* Xe (Im-3m): HSEsol (remark: doubtful) hole eff. mass (directional harmonic avg.) 2.019 m_0
* BaCuBiS3 (P21/m): DFT-r2SCAN (remark: doubtful) hole eff. mass (directional harmonic avg.) 1.629 m_0
* ordered Mg$_{0.25}$Hg$_{0.5}$Zn$_{0.25}$Te (P3m1, #156): mTASK hole eff. mass (directional harmonic avg.) 0.211 m_0
* CsSbH (C2/m, #12): DFT-PBEsol (remark: doubtful: the gap is so narrow that the bands may be inverted) hole eff. mass (directional harmonic avg.) 0.366 m_0